Computed values

Q: What does r2SCAN give for the v_V^{×} defect in GeCr2VSe6 (R3, rhombohedral) (40-atom cell, μi = μi(pure element))?
A: The E_f is 2.77 eV.